r²SCAN+SOC gives Se substituting for B in AlB2-type YB2 (space group P6/mmm) (1 in 36) a density of electronic states g(E) within roughly 0.4 eV on either side of the Fermi level of 0.285 states/eV per atom. PBEsol gives a neutral cerium vacancy in CeOsSi3 (space group I4mm) (supercell of 25 atoms) a density of electronic states g(E) within roughly 0.4 eV on either side of the Fermi level of 1.263 states/eV per atom.